Calculated properties

With r2SCAN0, we obtain for orthorhombic SnSi3 in Cmcm, No. 63 a calculated VBM–CBM gap of 1.58 eV. With evGW0@PBEsol, we obtain for tetragonal SrPbN2 in I-42d, No. 122 a calculated VBM–CBM gap of 0.93 eV. Calculations on orthorhombic CaSc2O4 in Cmcm, No. 63 with DD-PBE0+SOC yield a calculated VBM–CBM gap of 5.12 eV. Calculations on YbWF6 in Fm-3m with HSE06 hybrid DFT yield a calculated VBM–CBM gap of 0.00 eV. Calculations on orthorhombic In3GaP3Sb in Pmm2, No. 25 with B1WC yield a calculated VBM–CBM gap of 0.50 eV. Calculations on Ti4Bi2Sb5As in Amm2 (+2.4% biaxial strain in the (010) plane) with HSEsol yield a calculated VBM–CBM gap of 0.00 eV. With r2SCAN meta-GGA, we obtain for InAlPSb in P2221 a calculated VBM–CBM gap of 0.66 eV. Calculations on Cs3AgTe in P63/m with GGA-PBEsol yield a calculated VBM–CBM gap of 0.00 eV. Calculations on tetragonal MoIr in P4/mmm, No. 123 (lattice parameters set to VIr values) with r2SCAN meta-GGA yield a calculated VBM–CBM gap of 0.00 eV. Experiment gives unstrained MoIr (Pmma) a band gap of 0 eV (a metal, no gap). With B3PW91, we obtain for Gd3KNa2S6 in C2/m a calculated VBM–CBM gap of 3.30 eV. Calculations on Ge4S2SeTe in Cm with M11 yield a calculated VBM–CBM gap of 4.63 eV. With r2SCAN meta-GGA, we obtain for rhombohedral Sr3Bi2 in R-3, No. 148 a calculated VBM–CBM gap of 0.00 eV. With HSE12, we obtain for ScRhTe in F-43m a calculated VBM–CBM gap of 1.20 eV. Calculations on orthorhombic As4Se3 in Pnma, No. 62 with DFT-LDA yield a calculated VBM–CBM gap of 0.82 eV. Calculations on tetragonal WO3 in P4/ncc, No. 130 with r2SCAN meta-GGA yield a calculated VBM–CBM gap of 1.53 eV. As measured, WO3 (P21/c) has a band gap of 2.7 eV (n-type). Calculations on tetragonal Cd2SnSiAs4 in I-42m, No. 121 (+1.2% axial strain in the [100] direction) with DFT-LDA yield a calculated VBM–CBM gap of 0.00 eV.